Calculated properties

TaGeSi [Fdd2] was studied in HSE03, where its atomic volume equals 15.4 Å³/atom.

Within GW (G₀W₀@LDA), Rb2AsF5 [I4mm] is found to have a theoretical lowest direct band-gap energy E_dir of 8.263 eV.

MoN2F4 [P-1] (-0.8% uniaxial strain along [100]) was studied in rVV10 (remark: without LO-TO splitting), where its highest-frequency Γ mode without LO–TO splitting equals 2321 cm-1.

Li3NbTe4 [P-43m] was studied in PET-MAD-S 1.6 (machine-learned potential), where its atomic volume equals 36.4 Å³/atom.

Within r2SCAN, Ag3ScCl6 [R-3] is found to have a ΔHf of -1.35 eV/atom.

Within PBEsol, germanium disulfide (GeS2) [Ibam] is found to have a density of 2.756 g/cm³, an average nearest-neighbor distance of 2.234 angstrom, a cell parameter along the c axis of 5.877 angstrom and an average distance from the S site to its 3 nearest neighbors of 2.612 angstrom. Experimentally, GeS2 (phase not stated) has a density of 2.9 g/cm³.

CaMg2Bi2 [P-3m1] (+0.75% biaxial strain in the (0001) plane) was studied in PBEsol+D3, where its theoretical band-gap energy equals 0.45 eV.

Within PBEsol, CaGa2Si2 [P63/mmc] (on the lattice of CaAl2Si2) (remark: doubtful) is found to have a N(E) within ~0.2 eV of EF of 0.258 states/eV per atom.